Simulation summary

Q: What does r2SCAN meta-GGA give for tetragonal LaMn2Ge2H (I4mm, tetragonal)?
A: The formation enthalpy is -0.49 eV per atom.